{"formula": "Al2O3-on-silicon system with (001) substrate orientation", "case": "interstitial H (charge +1; 1.5 Å into the amorphous Al2O3 from the interface; nearest its centre are H at 0.0 Å, O at 1.0 Å and O at 1.8 Å) in a stack", "xc": "PBEsol on HSE06 geometries", "remark": "atoms' shifts narrowly missed their lab check; one small model of the interface", "initial-state Si 2p binding energy shift due to the defect, for a single atom 2.8 Å from the defect centre [eV]": 0.49, "initial-state O 1s binding energy shift due to the defect, for a single atom 3.0 Å from the defect centre [eV]": 0.52, "initial-state O 1s binding energy shift due to the defect, for a single atom 3.1 Å from the defect centre [eV]": 0.41, "initial-state O 1s binding energy shift due to the defect, for a single atom 3.4 Å from the defect centre [eV]": 0.62, "initial-state O 1s binding energy shift due to the defect, for a single atom 3.5 Å from the defect centre [eV]": 0.78, "initial-state Si 2p binding energy shift due to the defect, for a single atom 3.5 Å from the defect centre [eV]": 0.23}
{"formula": "zircon-type HfSiO4", "case": "Re on the Hf site", "xc": "r2SCAN", "nearest-neighbour Re–O distance, charge state -3 [Å]": 2.17, "off-center distance of the Re dopant, charge state -3 [Å]": 0.64}
{"formula": "amorphous mixed oxide of indium, gallium and zinc in the atomic proportions 2:1:3", "case": "O atom (bonded to 3 In and 1 Zn; 3.49 Å from the defect) at an O vacancy holding two H (charge +2; as one H on metal and a hydroxyl; the missing O was bonded to 4 In; nearest metals In at 2.2 Å, In at 2.2 Å, In at 2.5 Å, Zn at 3.0 Å and In at 3.1 Å)", "xc": "HSE06 on r²SCAN geometries", "remark": "such values missed their lab check; a learned potential made the glass; includes a lasting rearrangement of the glass", "C_Q (e²qQ/h) of ¹⁷O [MHz]": 2.60}
{"formula": "Al:ZrO2 (polar Pca2_1, 12.5% cation substitution, dopants clustered on adjacent sites, compensating vacancies on 3.12% of O sites)", "case": "σ = 0, Zr28Al4O62 simulation cell, monodomain, direction 1 = longest axis, direction 3 = +P defined from the fluorite structure", "xc": "r2SCAN", "remark": "not checked against measurements", "effective piezoelectric coefficient d33,f of a clamped film along c [pm/V]": -8.97}
{"formula": "Rh interstitial in a-Al2SiO5", "case": "q = +3 e, Fermi level in mid-gap, arithmetic mean over the global-minimum sites of the cells", "xc": "DD-PBE0 on r²SCAN geometries", "remark": "not checked against measurements; a learned potential made the glass", "incorporation energy relative to an isolated Rh atom [eV]": 0.18}
{"formula": "cuprite (Cu2O)", "case": "Cl–Cl complex (Cl_{O}–Cl_{O}), ground-state configuration in each charge state", "xc": "DD-r²SCAN", "remark": "the supercell may bias an open shell's anisotropy; not checked against measurements", "lower bound over defect orientations of the formation energy change per unit tensile biaxial strain in the (001) plane, charge +1, Fermi level at VBM [meV/%]": -24, "maximum dE_f/dε over defect orientations for biaxial tensile strain in the (001) plane, q = +1, EF at the VBM [meV/%]": -21, "lowest slope of formation energy vs. tensile strain among defect orientations, uniaxial stress along [110], charge +1, Fermi level at the valence band maximum [meV/%]": -61, "maximum strain derivative of the defect formation energy over orientations, uniaxial tension along [110], charge state +1, Fermi level at the VBM [meV/%]": 47}
{"formula": "bixbyite In2O3", "case": "Mg–Si complex (Mg_{In}–Si_{In}), charge +1, spin 1/2, on the In site with 6 O at a mean 2.18 Å and the In site with 6 O at a mean 2.19 Å, about C1 symmetry, nucleus: In with 6 O at 2.13 to 2.23 Å, 4.76 Å from the atom with the most spin", "xc": "PBEsol on HSE06 geometries", "remark": "a lower, rearranged state exists", "¹¹⁵In nuclear quadrupole coupling constant [MHz]": 108, "atomic spin population (Voronoi partitioning) [electrons]": 0.002}
{"formula": "Al3Sc", "sg": "Pm-3m, no. 221", "case": "Ga randomly substituted for Al, Al-site fraction 8%, overall site fraction 5.8/100", "xc": "PBEsol", "atomic RMSD from ideal lattice sites [Å]": 0.01, "ε_max, largest principal strain against the volume-matched perfect crystal, in any cell, ±2 pp [%]": 0.1}